Calculated properties

## Zr4FePt (P4/mcc)
DFT-r2SCAN results
resistivity times mean free path along worst axis: 19.3 ×10⁻¹⁶ Ω m²
spin polarisation of current: 14 %

## HfTaMnFe (P4mm)
DFT-r2SCAN results
resistivity times mean free path along worst axis: 33.9 ×10⁻¹⁶ Ω m²

## Ag-Zn-Ga compound Ag5Zn5Ga2 (#12)
DFT-r2SCAN results
resistivity times mean free path along worst axis: 14.8 ×10⁻¹⁶ Ω m²

## Cu-Ag compound CuAg5 (#8)
DFT-r2SCAN results
resistivity times mean free path along worst axis: 9.71 ×10⁻¹⁶ Ω m²